Calculated properties

| crystal | space group | case | theory | remark | result |
|---|---|---|---|---|---|
| BaMg2FeH8 | P-3m1, No. 164 | - | PBE0 | - | calculated widest gap near the Fermi level 4.287 eV; calculated gap between filled and empty levels 4.287 eV |
| A15 V3Co | - | As_V defect, 1-in-24 replacement | DFT-r2SCAN | - | substitution energy -0.18 eV |
| Rb2PdH4 | I4/mmm, No. 139 | Cs_Rb defect, 1-in-8 replacement | DFT-r2SCAN | - | lattice constant a 6.113 Å; lattice constant c 8.144 Å; mean distance from the doped site to its 8 nearest neighbours 3.109 Å; change in volume per atom 2.137 % |
| Sn2F3Cl | P213, No. 198 | neutral Cl_i defect, calculated in a cell of 24 atoms | RS-DDH | doubtful | calculated widest gap near the Fermi level 2.128 eV |